First-principles data

InGa4AlAs6 (P3, trigonal) by PBEsol => conduction-band effective mass 0.03 m₀
Pb3TeO4I2 (Amm2) by PBEsol => conduction-band effective mass 0.36 m₀
InAlGa2P2Sb2 (P1, triclinic) by PBEsol => conduction-band effective mass 0.07 m₀
BaYAgSSe2 (Cmcm, orthorhombic) by MS0 => conduction-band effective mass 0.62 m₀
BaSrB2F10 (Imm2, orthorhombic) by PBEsol => conduction-band effective mass 0.54 m₀
cubic silver(I) tungstate by PBEsol => conduction-band effective mass 0.57 m₀
Cs4ZnCdSb2H2 (Pm, monoclinic) by PBEsol => conduction-band effective mass 0.40 m₀
Pb5SnTe6 (C2/m, monoclinic) by r2SCAN (remark: doubtful) => conduction-band effective mass 0.15 m₀
KRbCdCl2Br2 (Cmcm, orthorhombic) by r2SCAN => conduction-band effective mass 0.46 m₀
ScInW2O8 (P-3m1, trigonal) by PBEsol => conduction-band effective mass 1.17 m₀
W2SO5 (P4mm) by HSE06 (remark: doubtful) => conduction-band effective mass 0.32 m₀
CaO4Cl2 (Ccce) by rVV10 => conduction-band effective mass 0.74 m₀
MgZn4Se5 (I-4, tetragonal) by r2SCAN+D4+SOC => conduction-band effective mass 0.14 m₀
Sr2Zr3O8 (C2/m) by LDA => conduction-band effective mass 1.26 m₀
Bi3SbW2O12 (Cm, monoclinic) by r2SCAN (remark: doubtful) => conduction-band effective mass 1.89 m₀
KLi2AcBi2 (P-3m1, trigonal) by PBEsol => conduction-band effective mass 0.60 m₀
LaAgF4 (P4/mmm, tetragonal) by r2SCAN+D3(BJ) => conduction-band effective mass 0.57 m₀
RbCdInBr6 (P312, trigonal) by r2SCAN => conduction-band effective mass 0.59 m₀
YLuF6 (Fm-3m, cubic) by PBEsol => conduction-band effective mass 0.63 m₀
Fr3KCl4 (Cmmm) by PBEsol => conduction-band effective mass 0.37 m₀
YScVAsO8 (I-4m2, tetragonal) by revTPSS => conduction-band effective mass 2.38 m₀
NaAcPb2Se2S2 (Imm2, orthorhombic) by PBEsol => conduction-band effective mass 0.30 m₀
BeCd2HgTe4 (I-42m, tetragonal) by rMS-RPBEl => conduction-band effective mass 0.08 m₀
CuCd2AlSe4 (I-4, tetragonal) by r2SCAN => conduction-band effective mass 0.11 m₀